Q: What does hybrid DFT (HSE06) give for a Zn_Si center in 4H-SiC (4H, hexagonal Si site, charge state -1, 1 unpaired electron) (remark: its small supercell probably lowers the symmetry; rough, as its electronic state depends on the k-points)?
A: The d(Zn–C) to the closest C atom is 2.00 Å, the k_stretch(Zn–C) for the nearest C is 7.7 eV/Å², the distance between Zn and its 2nd closest neighboring C atom is 2.03 Å, the k_stretch(Zn–C) for the 2nd closest C atom to Zn is 5.2 eV/Å², the Zn–C distance (3rd nearest C atom) is 2.04 Å and the k_stretch(Zn–C) for the 3rd nearest C is 4.2 eV/Å².